## S vacancy near the interface between amorphous SiO2 and monolayer MoS2, SiO2 on top, distance 1.5 Å from interface 2 into the MoS2 monolayer, site bonded to 3 Mo atoms
TASK results
remark: one site in one model; one charge is only metastable; the defect moves or rebonds away from this site; not converged with the cell's size; the same calculation in HSE06 missed its lab check
+1/0 transition energy above the valence-band top of single-layer MoS2: -0.03 eV

## a Mo vacancy near the interface of h-BN on monolayer MoS2, 3.1 Å into the monolayer MoS2 from interface 2, at a site bonded to 6 S
HSE06+D3(BJ) results
remark: one site in one model; the carrier is trapped on other atoms nearby; not converged with the cell's size; a broken-symmetry spin state; this method missed its lab check
+1/0 transition energy above the valence-band top of single-layer MoS2: 0.10 eV
transition level below conduction band of monolayer MoS2 (+1/0): 2.02 eV
transition level above valence band of h-BN (+1/0): 0.50 eV
transition level below conduction band of h-BN (+1/0): 5.02 eV
0/-1 transition energy above the valence-band top of single-layer MoS2: 0.93 eV
transition level below conduction band of monolayer MoS2 (0/-1): 1.19 eV

## an O dangling bond (backed by three Hf) near the interface of amorphous HfO2 on monolayer MoS2, 2.0 Å into the amorphous HfO2 from interface 1
TASK results
remark: one site in one model; the glass itself may hold the carrier; the carrier is trapped on other atoms nearby; the same calculation in HSE06 missed its lab check
0/-1 transition energy above the valence-band top of single-layer MoS2: 0.03 eV